Simulation summary

compound & system & theory & remark & result \\
\hline
amorphous HfO2 with 6.7 OH per nm² & band of the bend of OH bonded to two Hf (the 2nd highest in wavenumber of 7 such; one mode per cell) at the reacting site after the step O-HfCl3* + H2O → O-HfCl2(OH)* + HCl (earlier: HfCl4 binds at O-H and loses Cl as HCl), 1.2 nm² cell & DFT-PBEsol & such values missed their lab check in r2SCAN+rVV10; one small patch, and a learned potential made the glass; the product may have lower forms & ω_harm 958 cm-1 \\
COOH adsorbed on Mo(110) precovered with 10.7 CO per nm² & 1.12 nm² cell & RPBE//rev-vdW-DF2 & the same calculation in rev-vdW-DF2 missed its lab check on clean surfaces & E_form (ref. H2O(g), CH4(g), H2(g)) 3.25 eV; ΔΔE_ads vs. clean surface (positive = weaker binding) 1.71 eV \\
α-cristobalite SiO2(101) slab with single (Q3) silanols at a coverage of 4.9 nm⁻² & N atom (in CH5GaN; bonded to 2 H and Ga; accepting an H bond from O) of the adsorbed product of the step O-GaMe2* + NH3 → O-GaMe(NH2)* + CH4 (earlier: GaMe3 binds at O-H and loses Me as CH4), coverage 0.61 per nm² & r2SCAN ΔSCF on r2SCAN+rVV10 geometries & its lab check passed, but had no case like this; the product may have lower forms & BE(N 1s) relative to E_vac of the surface prior to adsorption (single-line experimental calibration) 404.46 eV \\
amorphous In-Ga-Zn oxide (In:Ga:Zn = 1:1:2) & O atom (bonded to 2 In and 1 Zn; 3.96 Å from the defect) at interstitial H (charge -1; as a hydroxyl; nearest metals Zn at 2.5 Å, Zn at 2.5 Å, Zn at 2.7 Å, Ga at 2.8 Å and In at 3.1 Å) & LAK on r2SCAN geometries & such values missed their lab check; a learned potential made the glass; it may ionize in a larger cell; metals trap two of the electrons, and in HSE06 such forms are almost never as stable as charge +1; includes a lasting rearrangement of the glass & ¹⁷O quadrupole coupling constant (C_Q) 3.50 MHz \\